* RbPb2I5 [I4/mcm, #140], pressure: 4 GPa: PBEsol+D3 mean electron effective mass 0.33 electron masses
* Hf2ZrTiO8 [I-4], +2.4% biaxial strain in the (100) plane, other dimensions held: DFT (PBEsol) (remark: doubtful) mean electron effective mass 2.78 electron masses
* Pb2BiNbO6 [Pmm2]: DFT (PBE) mean electron effective mass 0.58 electron masses
* Pb2Sc2Te5 [Cm, #8]: r2SCAN+rVV10 mean electron effective mass 0.70 electron masses
* Ge2ZrTiO6 [Fm-3m, #225]: LAK mean electron effective mass 0.31 electron masses
* NaZnCO3F [P-6m2, #187], pressure: 2 GPa: DFT-LDA mean electron effective mass 0.43 electron masses
* MgCdZnS3 [P3m1, #156]: DFT (PBEsol) mean electron effective mass 0.17 electron masses
* Ga6P5As [C222, #21]: SCAN (remark: doubtful) mean electron effective mass 0.41 electron masses
* ZrPtS2Se2, sheet, uniaxially strained in-plane by +1.5%, normal to a shortest lattice vector: revPBE mean electron effective mass 0.49 electron masses
* Ga2Al5P2As5 [R3m], -4.5% uniaxial strain along [1-100], other dimensions held: DFT (PBE) mean electron effective mass 0.38 electron masses
* GeSc2Se2Te2 [Imm2, #44]: DFT (PBEsol) (remark: doubtful: the gap is so narrow that the bands may be inverted) mean electron effective mass 0.39 electron masses
* HfSnO4 [P-4m2]: DFT (PBE) mean electron effective mass 0.28 electron masses
* La2GeSiO7 [Cm, #8]: DFT (PBEsol) mean electron effective mass 0.53 electron masses
* GeZr2O6 [Immm]: DFT-LDA mean electron effective mass 0.52 electron masses
* Na4Br3Cl [Pm-3m]: DFT (PBEsol) mean electron effective mass 0.33 electron masses
* LaYTaNbO8 [P2, #3], biaxially strained by +0.75% in the (001) plane: DFT (PBE) mean electron effective mass 2.26 electron masses